Calculated properties

* [Cr(HO₂)₃(H₂O)₃] dissolved in water, octahedral, quartet, ligand bound by 3 O, protonated at O ×3; ligand, in any protonation state: peroxide: B3LYP-D4/C-PCM with 12 explicit outer waters average distance between Cr and the ligand's coordinating O 1.943 Å, average Cr–OH₂ bond length 2.079 Å, number of H-bonds donated by the solute to the outer waters 7, number of solute–outer water hydrogen bonds with the solute as acceptor 8
* aqueous [CrO(O2)2(OH)]⁻, roughly pentagonal pyramidal, singlet, ligand bound by 4 O; ligand, in any protonation state: peroxide: B3LYP-D4/C-PCM with 12 explicit outer waters average distance between Cr and the ligand's coordinating O 1.840 Å, mean bond length ⟨Cr–O_oxo⟩ 1.544 Å, d_avg(Cr–OH) 1.863 Å, number of H-bonds donated by the solute to the outer waters 1, number of solute–outer water hydrogen bonds with the solute as acceptor 4